DFT results

* amorphous ternary oxide containing gallium and zinc in a mole ratio of 1 to 1, O atom (bonded to 2 Ga and 1 Zn; 3.10 Å from the defect) (the higher in coupling of 2 such) at an O vacancy (charge 0; the missing O was bonded to 1 Ga and 3 Zn; nearest metals Zn at 1.4 Å, Zn at 1.8 Å, Zn at 2.1 Å, Ga at 2.2 Å and Ga at 3.5 Å): HSE06 on r2SCAN geometries (remark: such values missed their lab check; a learned potential made the glass) quadrupole coupling C_Q of ¹⁷O 5.60 MHz
* amorphous In-Ga-Zn oxide (In:Ga:Zn = 1:2:1), O atom (bonded to 2 Ga and 1 Zn; 2.65 Å from the defect) at interstitial H (charge -1; as H on metal; nearest metals Ga at 1.5 Å, Zn at 2.3 Å, Ga at 3.1 Å, Ga at 3.2 Å and Ga at 3.2 Å): r²SCAN (remark: such values missed their lab check; a learned potential made the glass; usually not the lowest form at this charge) quadrupole coupling C_Q of ¹⁷O 5.50 MHz, field-gradient asymmetry η 0.34
* amorphous ternary oxide containing gallium and zinc in a mole ratio of 2 to 1, O atom (bonded to 2 Ga and 1 Zn; 2.64 Å from the defect) at an O vacancy holding one H (charge +1; as H on metal; the missing O was bonded to 3 Ga; nearest metals Ga at 1.6 Å, Ga at 2.7 Å, Ga at 3.2 Å, Ga at 3.4 Å and Zn at 3.4 Å): HSE06 on r2SCAN geometries (remark: such values missed their lab check; a learned potential made the glass) quadrupole coupling C_Q of ¹⁷O 4.55 MHz
* amorphous In-Ga-Zn oxide (In:Ga:Zn = 4:1:1), O atom (bonded to 1 In and 2 Zn; 2.96 Å from the defect) at an O vacancy holding one H (charge -1; as H on metal; the missing O was bonded to 3 In and 1 Zn; nearest metals In at 1.9 Å, Zn at 2.2 Å, In at 2.3 Å, In at 2.5 Å and Ga at 3.2 Å): LAK on r2SCAN geometries (remark: such values missed their lab check; a learned potential made the glass; it may ionize in a larger cell; metals trap two of the electrons, and in HSE06 such forms are almost never as stable as charge +1) quadrupole coupling C_Q of ¹⁷O 4.14 MHz
* a-InGaZnO4 obtained at a quenching rate of 3 K ps⁻¹, O atom (bonded to 1 In and 2 Ga; 2.20 Å from the defect) at interstitial H (charge +1; as a hydroxyl; nearest metals Ga at 2.5 Å, In at 2.7 Å, Ga at 2.9 Å, In at 3.1 Å and Zn at 3.1 Å): HSE06 on r2SCAN geometries (remark: such values missed their lab check; a learned potential made the glass; the sign means little, as η is near 1) quadrupole coupling C_Q of ¹⁷O 3.79 MHz
* amorphous In-Zn oxide (In:Zn = 1:1), O atom (bonded to 2 In and 2 Zn; to 1 In and 3 Zn without the defect; 1.80 Å from the defect) at an O vacancy (charge +2; the missing O was bonded to 2 In and 2 Zn; nearest metals In at 2.2 Å, Zn at 2.3 Å, Zn at 2.5 Å, In at 2.7 Å and Zn at 2.9 Å): HSE06 on r2SCAN geometries (remark: such values missed their lab check; a learned potential made the glass; includes a lasting rearrangement of the glass; the sign means little, as η is near 1) quadrupole coupling C_Q of ¹⁷O 1.94 MHz
* amorphous ternary oxide containing indium and gallium in a mole ratio of 2 to 1, O atom (bonded to 2 In and 1 Ga; to 3 In and 1 Ga without the defect; 3.57 Å from the defect) at an O vacancy (charge +2; the missing O was bonded to 2 In and 1 Ga; nearest metals Ga at 2.0 Å, In at 2.3 Å, In at 2.6 Å, Ga at 2.9 Å and Ga at 3.7 Å): LAK on r2SCAN geometries (remark: such values missed their lab check; a learned potential made the glass) quadrupole coupling C_Q of ¹⁷O 4.01 MHz
* amorphous ternary oxide containing indium and zinc in a mole ratio of 5 to 1, O atom (bonded to 1 In and 2 Zn; 2.59 Å from the defect) at an O vacancy (charge +2; the missing O was bonded to 1 In and 2 Zn; nearest metals Zn at 2.0 Å, Zn at 2.1 Å, In at 2.3 Å, Zn at 3.2 Å and In at 3.6 Å): LAK on r2SCAN geometries (remark: such values missed their lab check; a learned potential made the glass; the sign means little, as η is near 1) quadrupole coupling C_Q of ¹⁷O 3.77 MHz